- tetragonal GaBa2O3Cl (P4/nmm): r2SCAN average electron effective mass 0.39 m₀
- orthorhombic ordered Al0.75Ga0.25P0.5As0.25Sb0.25 (Pmm2): MN15-L average electron effective mass 0.29 m₀